First-principles data

Crystal & Symmetry & Functional & Result \\
\hline
Rh3In3Sn & R-3m & r²SCAN & first-neighbor distance r(Rh–In) 2.75 Å; first-neighbor distance r(Rh–Sn) 2.75 Å \\
sodium indium chloride (Na5InCl6) & C2/m, no. 12 & r2SCAN+rVV10 & first-neighbor distance r(Na–Cl) 2.68 Å; first-neighbor distance r(In–Cl) 3.04 Å \\
protactinium plutonium sulfide (Pa2PuS6) & C2/m, no. 12 & r2SCAN+rVV10 & first-neighbor distance r(Pa–S) 2.60 Å; first-neighbor distance r(Pu–S) 2.77 Å \\
cesium silver zinc chloride (CsAgZnCl5) & C2/c, no. 15 & r2SCAN+rVV10 & first-neighbor distance r(Zn–Cl) 2.24 Å; first-neighbor distance r(Ag–Cl) 2.39 Å; first-neighbor distance r(Cs–Cl) 3.39 Å \\